Computed values

compound; case; method; remark; result
amorphous indium gallium zinc oxide with an atomic ratio of In:Ga:Zn = 1:3:2; "Ga atom (bonded to 4 O; 3.80 Å from the defect) at an O vacancy holding one H (charge +1; as H on metal; the missing O was bonded to 1 In and 2 Ga; nearest metals Ga at 1.9 Å, Ga at 1.9 Å, In at 2.7 Å, Zn at 3.4 Å and In at 3.5 Å)"; r2SCAN; "not checked against measurements; a learned potential made the glass; without the cell's charged background, about 0.2 eV higher per unit of positive charge; with the core hole its sign may differ"; "ΔEB(Ga 1s, initial state) with respect to the pristine-film Ga average 0.18 eV; initial-state contribution to the Ga 1s binding energy shift, referenced to the same atom with no defect present 0.04 eV"
h-BN-like bulk AlN (layers kept flat) with 8.33% cation-site Ca and 8.33% anion-site O substitution; σ = 0, single SQS configuration, Al₄₄Ca₄N₄₄O₄; r2SCAN+rVV10; not checked against measurements; "a-axis length 3.330 Å; c-axis lattice parameter 4.239 Å"
Al on the Sc site at the coincidence interface between Al₃Sc(111) and N-terminated TiN(111); TiN strained -3.4% and -3.4% to fit a 1:4 surface-cell match at 0°, antisite density one per 0.87 nm²; RPBE; "the same calculation in r2SCAN missed its lab check; an idealized interface, with no sites tried inside the TiN; the conductor would break within itself first"; work-of-separation change per antisite atom, Rice–Wang, Al₃Sc fracture surface (embrittling if negative) 0.36 eV
amorphous indium gallium zinc oxide with an atomic ratio of In:Ga:Zn = 5:1:3; "O atom (bonded to 1 In and 3 Zn; 2.66 Å from the defect) at interstitial H (charge +1; as a hydroxyl; nearest metals Zn at 2.3 Å, In at 2.6 Å, In at 2.7 Å, In at 2.7 Å and Zn at 3.0 Å)"; r2SCAN; "not checked against measurements; a learned potential made the glass; without the cell's charged background, about 0.2 eV higher per unit of positive charge; with the core hole its sign may differ"; "ΔEB(O 1s, initial state) with respect to the pristine-film O average 0.17 eV; initial-state contribution to the O 1s binding energy shift, referenced to the same atom with no defect present 0.06 eV"
the gas-phase silylation WOF4 + SiH4 → WO(SiH3)F3 + HF; -; r2SCAN-D4//ωB97X-D3(BJ) (ωB97X-V for some structures); not checked against measurements; ΔH‡ (298 K, singlet path, vs. separated reactants) 175.9 kJ/mol
Ru(0001) (clean surface); "reaction Ru(EtCp)(dmpd) → C14H19Ru* + H* (by C-H scission; Ru(EtCp)(dmpd) = (2,4-dimethylpentadienyl)(ethylcyclopentadienyl)ruthenium) at a full inhibitor layer of butylphosphonic acid (bound by BuPO3H2 → PC4H10O3* + ½ H2; 5.7 per nm²), less one molecule per cell,, 1.57 nm² supercell, gas pressure 10 Pa"; transition-state theory on rev-vdW-DF2//r2SCAN+rVV10; "not checked against measurements; a higher saddle may lie on the way; a product has no bond to the surface, and might desorb; an unconfirmed saddle; the reference layer relaxed to a lower form; with estimated vibrations"; "log10 of the site-normalised net rate (s⁻¹) at 150 °C, parallel reactions not considered -33.1; log10 of the site-normalised net rate (s⁻¹) at 250 °C, parallel reactions not considered -27.0; log10 of the site-normalised net rate (s⁻¹) at 350 °C, parallel reactions not considered -22.8"
pristine RuAl (110) facet; Zn atom (bonded to 2 C, and to 2 Al and 2 Ru of the surface) of intact adsorbed ZnEt2, coverage 1.00 × 10¹⁴ cm⁻²; RPBE ΔSCF on r2SCAN+rVV10 geometries; "not checked against measurements; at best metastable, as a reacted form is lower"; core-level Zn 2p3/2 binding-energy shift (relative to Zn bonded to 2 C in gaseous ZnEt2, after adding the adsorbate-free surface's work function) -2.25 eV
aqueous conversion of [Zn(C7H6N2)(H2O)5]²⁺ (octahedral, singlet, ligand bound by 1 ring N, protonated at ring N) to [Zn(C7H6N2)(H2O)4]²⁺ (trigonal bipyramidal, singlet, ligand bound by 1 ring N, protonated at ring N); "balanced by liquid water; ligand, in any protonation state: benzimidazole"; ωB97M-V/SMD//B3LYP-D4 with no outer waters; not checked against measurements; ΔG° at 25 °C 7.7 kJ/mol